Q: What does r2SCAN meta-GGA give for interstitial Ag (Ag_i) in cuprite cuprous oxide (remark: the spin is unsure; a lower state may be missing; this charge state isn't settled)?
A: The local moment on the Ag atom (charge 0, in its PAW sphere) is 0.07 μB.